DFT results

Compound & Space group & Case & Functional & Remark & Result & observed \\
\hline
Ca3CdO4 & I4/mmm & substitutional Na on the Ca site & the study of a defect (r²SCAN, against HSE06's band edges, with one trapped carrier's self-interaction removed) & - & formation energy of the defect with the Fermi level at mid-gap, under growth conditions that favour it -0.48 eV & - \\
Cd2PbTe4(110) surface & I-42m & - & r²SCAN+rVV10 & perhaps lowered by a distortion & surface energy σ 0.32 J/m2 & - \\
Ba2Cu2LaO9Ta & P4/mmm & - & r2SCAN & - & B0 161 GPa & - \\
KMn7Pt24 & Pm-3m & - & r2SCAN & - & formation energy from the elements -0.39 eV atom⁻¹ & - \\
AlO(OH) (aluminum oxyhydroxide) & Cm & - & r2SCAN & - & B0 100 GPa & AlO(OH) (phase not stated): bulk modulus = 134 GPa \\
N3TaU & Pnma & - & r2SCAN & - & total magnetic moment per atom 0.39 μ_B/atom & - \\
Er3GaGe2Ru2(010) surface & Cmcm & - & r2SCAN & on (010), nearest to Ga & Ea(N2* dissociation, r2SCAN) 0.94 eV; transition-state (TS) energy for N2 splitting at the r2SCAN level -0.68 eV & - \\
B5CK & P31 & - & r²SCAN+rVV10 & - & modulus of rigidity 132 GPa; Young's modulus E 310 GPa & - \\